Calculated properties

DFT-PBEsol predicts that Ti2Hf2VN5 in I4mm has a calculated bandgap energy of 0.0 eV.